When molybdenum at an interstitial site in α-As2Se3 is calculated with r2SCAN+rVV10 (remark: this charge state isn't settled), the nearest-neighbor Mo-Se distance (charge state 0) is 2.32 Å.